## amorphous In-Ga-Zn oxide (In:Ga:Zn = 10:1:1), O atom (bonded to 2 In and 1 Ga at 1.88 to 2.40 Å), defect-free, quenched sample 4
LAK on r²SCAN geometries results
remark: such values missed their lab check; a learned potential made the glass
oxygen-17 quadrupolar coupling C_Q: 3.32 MHz

## gaseous cyclo[CH(CH3)CH2CH2CH2CH2CH2], 10 Pa in 100 Pa of N2
unimolecular rate theory on r²SCAN-D4//PBE0-D3(BJ) results
remark: the same calculation in ωB97M-V missed its lab check on main-group rates; faster routes may be missing
log10 of the upper limit to the total single-step unimolecular decomposition rate in s⁻¹ at 100 °C: -27.3
log10 of the upper limit to the total single-step unimolecular decomposition rate in s⁻¹ at 200 °C: -17.4
log10 of the upper limit to the total single-step unimolecular decomposition rate in s⁻¹ at 300 °C: -11.0
log10 of the upper limit to the total single-step unimolecular decomposition rate in s⁻¹ at 400 °C: -6.4
temperature giving an upper bound of 0.01 s⁻¹ on the total first-order rate constant for one-step unimolecular decomposition: 540 °C

## Σ11 (554)/(-1-18)[1-10] asymmetric tilt grain boundary in bcc Mo
RPBE results
remark: the same calculation in r2SCAN missed its lab check
grain-boundary energy, γ_GB: 1.925 J m-2

## vacant Ba site at the (100)-oriented 180° domain wall in tetragonal-phase BaTiO3, epitaxially strained to SrTiO3 (a and b fixed), charge state q = -2, defect at fractional coordinates (0, 0, 0) of the non-polar parent cell, one defect per 65 Å² of wall, planar wall motion
r²SCAN+rVV10 results
remark: not checked against measurements; uncorrected for its images' field, which can attract the wall
domain-wall step barrier through the defect, easier direction: 0.369 eV
migration barrier for the domain-wall step through the defect, harder direction: 0.384 eV
overall energy barrier for the domain wall to pass the defect, easier direction: 0.383 eV
overall activation energy for the domain wall to cross the defect, harder direction: 0.384 eV

## an adlayer of atomic H on Ni/Si-terminated NiSi(111), 1.16 nm² cell
optB88-vdW//rev-vdW-DF2 results
remark: not checked against measurements
mean energy of formation per adsorbate from H2(g) at 18.1 per nm²: -0.03 eV

## aqueous-phase [Cu(C7H6N2)(OH)], linear, singlet, ligand bound by 1 ring N, protonated at ring N; ligand, in any protonation state: benzimidazole
B3LYP-D4/C-PCM with no outer waters results
r(N–H) for the most positive H: 1.018 angstrom
vibrational zero-point energy: 348.2 kJ/mol
coordination number of copper: 2

## amorphous InGaZnO4 of low density (5.24 g/cm³), O vacancy (charge +1; the missing O was bonded to 1 In, 1 Ga and 1 Zn; nearest metals Ga at 1.7 Å, In at 2.2 Å, Zn at 3.0 Å, Zn at 3.4 Å and Zn at 3.8 Å)
r2SCAN results
remark: not checked against measurements; a learned potential made the glass; this form is never the stable one in HSE06
In, Ga and H hyperfine-induced ESR width (SD of the full spectrum about its centre): 86.6 mT
rms EPR linewidth ΔB_rms (whole pattern, In, Ga and H hyperfine structure, top-contributing nucleus left out): 51.5 mT
participation ratio (PR) of the spin density as a fraction of a roughly 170-atom cell: 0.037

## zincblende GaN with 50% Sc cation substitution, zero pressure, one Ga24Sc24N48 SQS
HSE06 on r²SCAN+rVV10 geometries results
remark: not checked against measurements
relative energy with respect to the wurtzite phase: 107.9 meV per formula unit

## a Si dangling bond (backed by three Si) near the interface of HfO2/SiO2 on Si(001) (model 2), 0.6 Å into the Si from interface 4, the lower (001) face of Si against SiO2
HSE06 results
remark: one site in one model; this method failed its lab check
energy level above the valence band of silicon for a vertical change of charge state from 0 to -1: 1.08 eV
reorganization energy in the final charge state, q = 0 → -1: 0.26 eV
energy level above the valence band of silicon for a vertical change of charge state from -1 to 0: 0.44 eV
reorganization energy in the final charge state, q = -1 → 0: 0.39 eV
total mass-weighted displacement, 0/-1: 2.8 amu^½ Å

## initially bare a-HfO2 after replacement of 5.0 O/nm² with Cl (2 Cl per O replaced), removal of one surface atom as HfCl4(g), cell area 1.20 nm²
rev-vdW-DF2//r²SCAN+rVV10 results
remark: not checked against measurements; a rebuilt layer, which a real surface needn't reach; an upper bound; one patch of a glass that a learned potential made
E_rem, lowest value among the sites found, any ligands sourced from the surface: 1.56 eV

## HNMe2 adsorbed on amorphous Al2O3 with 7.2 OH per nm², molecular adsorption, coverage 0.90 nm⁻²
HSE06-D3//r²SCAN+rVV10 results
remark: not checked against measurements; one small patch, and a learned potential made the glass; the surface is metastable, as it has a lower form
adsorption energy E_ads (negative = exothermic): -1.45 eV

## Ni2Al3 (space group P-3m1), V_Ni–C complex, C neighboring 4 Al, incl. Ni vacancy formation, μ_C from CH4 with H2 as product, μ_Ni from pure Ni
PBEsol on rescaled r²SCAN geometries results
remark: not checked against measurements
solution energy without ZPE correction: 5.19 eV
zero-point-corrected dissolution energy (zero-point term from r²SCAN): 4.61 eV

## clean Ru(0001), reaction Ru(EtCp)2 → C14H17Ru* + H* (by C-H scission; Ru(EtCp)2 = bis(ethylcyclopentadienyl)ruthenium) at a full inhibitor layer of methanesulfonic acid (bound by MeSO3H → CH3SO3* + ½ H2; 5.7 per nm²), supercell area 1.57 nm², p_gas = 10 Pa
transition-state theory on optB88-vdW//r²SCAN+rVV10 results
remark: not checked against measurements; an inhibitor lifts off the surface, over an unknown barrier; assumes that the H is carried off; includes a rearrangement of the surface; the inhibitors move aside, over an unknown barrier; with estimated vibrations
log10(r_net / s⁻¹) per site at 150 °C, competing reactions neglected: -11.1
log10(r_net / s⁻¹) per site at 250 °C, competing reactions neglected: -9.3
log10(r_net / s⁻¹) per site at 350 °C, competing reactions neglected: -8.0

## AlCl3 adsorbate on a clean Cu2O(111) substrate, molecular adsorption, coverage 0.81 nm⁻²
ωB97M-V//r²SCAN+rVV10 results
remark: not checked against measurements; distant slab atoms move, so it may depend on the cell's size; counts from the monomer, though the vapour can be largely dimers; the surface is metastable, as it has a lower form
adsorption energy E_ads (negative = exothermic): -3.89 eV

## gaseous MoSCl⁺, triplet, cation of: chlorosulfidomolybdenum
ωB97M-V//ωB97X-D3(BJ) results
remark: the singlet is spin-contaminated, so the true gap is probably about twice this
E(singlet) − E(triplet): 0.38 eV

## amorphous indium gallium oxide with an atomic In:Ga ratio of 1:1, O atom (bonded to 1 In and 3 Ga; 3.28 Å from the defect) at an O vacancy (charge +2; the missing O was bonded to 3 In and 1 Ga; nearest metals Ga at 2.0 Å, In at 2.3 Å, In at 2.5 Å, In at 2.7 Å and In at 3.3 Å)
r2SCAN results
remark: such values missed their lab check; a learned potential made the glass
oxygen-17 quadrupolar coupling C_Q: -2.79 MHz
quadrupole asymmetry parameter η: 0.46

## Si-doped tetragonal ZrO2 (P42/nmc) with 6.25% of the cation sites substituted, +3% biaxial strain relative to the polar phase's (111) plane, lowest-energy orientation for this phase, one Zr30Si2O64 SQS cell
PBEsol results
remark: the same calculation in r2SCAN+rVV10 missed its lab check; the tetragonal cell is distorted, and is tetragonal only on average
mean static k value at fixed strain: 30.2
static relative permittivity perpendicular to the film plane, strain held fixed, 4-fold axis inclined about 55° to the normal: 23.9
smallest principal component of the clamped static dielectric tensor: 22.0
second-largest principal static permittivity at constant strain: 27.8
largest principal static relative permittivity ε^S: 40.7

## cubic zinc-blende GaN with 25% of the cations substituted by Ca and 12.5% by Ta, zero pressure, one Ga30Ca12Ta6N48 SQS
HSE06 on r²SCAN+rVV10 geometries results
remark: not checked against measurements
relative energy with respect to the wurtzite phase: 49.1 meV per formula unit

## ordered Hf0.5Zr0.5O2 (space group P-1), fluorine atom occupying an oxygen lattice site, chemically ordered alloy, 2i lattice site, neighbour shell of 1 Hf, 2 Zr and 1 O with mean radius 2.20 Å, atoms exchanged with the pure elemental phases
rev-vdW-DF2 with HSE06 band edges results
remark: not checked against measurements
defect formation energy with E_F halfway between the VBM and CBM: -0.79 eV
most stable charge state with the Fermi level at midgap: 1 e

## hexagonal wurtzite AlN with a cation-site Ti fraction of 2.08% and an anion-site C fraction of 2.08%, zero stress, one Al47TiCN47 special quasirandom structure (SQS), single-domain
r²SCAN+rVV10 results
remark: this method missed its lab check
piezoelectric charge coefficient (d33): 5.4 pm/V
piezoelectric charge coefficient (d31): -2.2 pm/V
piezoelectric charge coefficient (d15): -2.4 pm/V
effective d33,f of a film clamped by its substrate, along c: 4.11 pm/V

## β-Ga2O3 (space group C2/m), C on O's site, on the O site with 3 Ga neighbours at a mean 1.87 Å, net spin 1 μB at charge +1 and 0 μB at charge 0
HISS results
remark: one charge is never the lowest (negative U); the host also self-traps holes; such values missed their lab check
PL FWHM (0 K, hole capture, initial charge 0): 0.56 eV

## w-Al0.75Sc0.25N with 6.25% O on the anion sublattice and 2.08% compensating vacancies on the cation sublattice, (0001) film, +1% biaxial strain, one Al35Sc12N45O3 SQS
r²SCAN+rVV10 results
effective coordination number of Al: 4.0
average length of bonds to Al: 1.903 angstrom
effective coordination number of Sc: 4.1
average length of bonds to Sc: 2.083 angstrom
effective coordination number of N: 3.8
average length of bonds to N: 1.936 angstrom

## amorphous SiO2 with a surface F coverage of 4.1 nm⁻², etch step (*O)2SiF2 + CH3F(g) → (*O)SiF3 + *OCH3 (CH3F breaking the Si-O back bond), cleavage of the 1.61 Å bond of the Si initially coordinated by F at 1.56 and 1.58 Å and O at 1.60 and 1.61 Å, cell area 1.45 nm²
HSE06-D3(BJ)//r²SCAN+rVV10 with a ωB97M-V cluster correction results
remark: not checked against measurements; one patch of a glass that a learned potential made; one site of one small amorphous model; the surface is metastable, as it has a lower form
adsorption energy ΔE_ads of the unreacted species (more negative = more strongly bound): -0.29 eV
ΔE (separated reactants → product): -0.29 eV

## loss of one O atom from adsorbed HCO to the Ir(111) surface, leaving CH* and O*
RPBE//rev-vdW-DF2 results
forward activation barrier from the adsorbed reactant: 1.55 eV

## gaseous Ru(CNMe), name: (methyl isocyanide)ruthenium
ωB97M-V//ωB97X-D3(BJ) results
remark: not checked against measurements
ionisation energy (vertical): 6.33 eV
AIE: 6.10 eV
anion vertical detachment energy: 0.91 eV

## rock-salt AlN doped with 8.33 at.% La (cation basis), zero pressure, one Al44La4N48 SQS
HSE06 on r²SCAN+rVV10 geometries results
remark: the same calculation in r2SCAN+rVV10 missed its lab check
relative energy with respect to the wurtzite phase: 480.7 meV per formula unit

## gaseous ZrCl2(OMe), name: dichloro(methoxo)zirconium
CCSD(T)//ωB97X-D3(BJ) results
remark: not checked against measurements
ionisation energy (vertical): 7.37 eV
AIE: 7.16 eV
VEA: 0.95 eV
EA (adiabatic): 1.02 eV
anion vertical detachment energy: 1.07 eV

## SiH adlayer on Si-terminated Mo5Si3(110), A = 1.01 nm²
rev-vdW-DF2 results
remark: not checked against measurements
ΔE_f per adsorbate at 1.0 nm^-2 vs. SiH4(g) and H2(g), mean: -0.55 eV
ΔE_f per adsorbate at 6.0 nm^-2 vs. SiH4(g) and H2(g), mean: -0.53 eV
ΔE_f per adsorbate at 8.0 nm^-2 vs. SiH4(g) and H2(g), mean: -0.46 eV
ΔE_f per adsorbate at 9.9 nm^-2 vs. SiH4(g) and H2(g), mean: -0.37 eV
ΔE_f per adsorbate at 10.9 nm^-2 vs. SiH4(g) and H2(g), mean: -0.33 eV
ΔE_f per adsorbate at 11.9 nm^-2 vs. SiH4(g) and H2(g), mean: -0.25 eV

## aqueous reaction Si(NH2)3-NH2 + H2F3⁻ (Si–N scission, SiN_x cluster model), 3 additional explicit water molecules, 1 M etchant, associative mechanism
ωB97M-V/C-PCM//B3LYP-D4 results
remark: this method missed its lab check; ωB97M-V's Si-N barriers are far below those from measured etch rates
Gibbs free energy barrier at 25 °C (largest rise from the reactants or any preceding minimum): 31.8 kJ/mol
log₁₀(k_TST/s⁻¹) per bond (25 °C, [etchant] = 1 M): 7.2

## rutile SnO2 (space group P4_2/mnm), scandium atom occupying a tin lattice site, defect charge of -1
PBEsol results
d_Sc–O (6 nearest O): 2.10 angstrom
stretching force constant between scandium and each of its 6 nearest oxygen atoms: 3.8 eV/Å²

## aqueous oxidation of the Si-H bond of Si(OSiH3)(SiH3)(OH)-H (a cluster model of silicon with oxygen) by HO2⁻, stepwise oxidation mechanism, 3 additional explicit waters, etchant concentration 1 mol/L
ωB97M-V/SMD//B3LYP-D4 results
remark: this method missed its lab check; probably too high, as this functional overestimates saddles with a long O-O bond
electronic energy of the second transition state relative to the separated reactants (H-O forms, Si-H breaks and O-O breaks): -14.1 kJ/mol

## gaseous MoO(NH2)⁺, triplet, cation of: amidooxomolybdenum
PBE0-D3(BJ)//ωB97X-D3(BJ) results
remark: the singlet is spin-contaminated, so the true gap is probably about twice this
E(singlet) − E(triplet): 0.25 eV